* ordered Zr$_{0.5}$Ti$_{0.5}$Zn$_{2}$ [Pmmm]: r2SCAN DOS within ~0.2 eV of E$_{F}$ 0.771 states/eV per atom, isotropically averaged Drude plasma energy 3.969 eV, bulk resistivity × MFP, directional mean 11.90 10⁻¹⁶ Ω m²
* HfO2 [Pca21], +2.4% shear strain between [100] and [010]: r2SCAN computed direct band gap 5.156 eV [measured: unstrained HfO2 (phase not stated): smallest direct gap 5.9 eV]
* AlGaInAs$_{3}$ [P3m1], under uniaxial strain of +3% in the [0001] direction, other dimensions fixed: HSE06 computed band-gap energy 0.78 eV
* Zn$_{2}$SCl$_{2}$ [P$\bar{3}$m1]: RPA@r2SCAN E$_{form}$ -1.14 eV atom⁻¹